Calculated properties

compound & space group & theory & total (electronic + ionic) dielectric constant & lab value \\
\hline
Ca4ZnO5 & I4 & DFT-r2SCAN & 21.5 & - \\
La3InTe6 & P21/m & r²SCAN+rVV10 & 28.3 & - \\
Cd2TeO5 & C2/c & PBE0 & 16.8 & - \\
Ba3Y2O6 & I4/mmm & r²SCAN0 & 45.2 & - \\
tetragonal SrMoO4 & - & r²SCANh & 9.1 & static permittivity 9.49 (ceramic, microwave frequency) \\
ordered CuGaTe0.5S1.5 & C2 & r²SCAN+rVV10 & 10.9 & - \\
orthorhombic RbBF4 & - & DFT-HSE06 & 5.9 & - \\
MgAlO(BO3) & Pnma & DFT-r2SCAN & 8.4 & - \\
Ca4AsCl5 & Cmmm & r²SCANh & 8.3 & - \\
KAgNb4P2S20 & P1 & HSEsol & 7.5 & - \\
Li2MnTi3O8 & P31c & r²SCAN+U, with HSE06's ε∞ & 31.9 & - \\
Sr2CdO2Cl2 & C2/m & HSEsol & 12.6 & - \\
Gd3CuO6 & P-1 & r²SCAN+U, with HSE06's ε∞ & 15.5 & - \\
Ba5Ga6O14 & Cmc21 & r²SCAN+rVV10 & 10.0 & - \\
Na2UO4 & Pbam & DFT-r2SCAN & 10.3 & - \\
In3MoO7 & P21 & r²SCAN+U, with HSE06's ε∞ & 37.4 & - \\
ScCrTeO6 & P-31c & r²SCAN, with HSE06's ε∞ & 13.7 & - \\
CdSnP2 chalcopyrite & - & r²SCANh & 12.5 & static permittivity 11.8 (chalcopyrite) \\
Ra2CoO3 & Immm & r²SCAN+rVV10, with HSE06's ε∞ & 45.1 & - \\
Ba4Hf3O10 & I4/mmm & DFT-r2SCAN & 31.4 & - \\
spinel Lu2MgS4 & - & r²SCAN0 & 10.6 & - \\
InVO4 & Cmcm & DFT-HSE06 & 9.0 & - \\
CaNi(CO3)2 & R-3 & r²SCAN+U, with HSE06's ε∞ & 7.5 & - \\
AlVO3 & R-3 & r²SCAN+U, with HSE06's ε∞ & 16.2 & - \\
In2VO5 & Pnma & r²SCAN+U, with HSE06's ε∞ & 18.5 & - \\
1:2 ordered perovskite Ba3MgTa2O9 & - & DFT-r2SCAN & 27.9 & static permittivity 25 (complex perovskite, ceramic, microwave frequency) \\
chalcopyrite BeGeAs2 & - & DFT-HSE06 & 11.6 & - \\
Ba3Hf2O7 & I4/mmm & PBE0 & 30.9 & - \\
scheelite-type ZrGeO4 & - & r²SCANh & 16.4 & - \\
CaGe2O5 & Pbam & r²SCANh & 9.8 & CaGe2O5 (phase not stated): static permittivity 10.9 (ceramic, at 10 GHz) \\
Na3Lu(PO4)2 & C2/m & r²SCAN0 & 13.2 & - \\
NaCaTiTaO6 & Pc & r²SCANh & 146.1 & - \\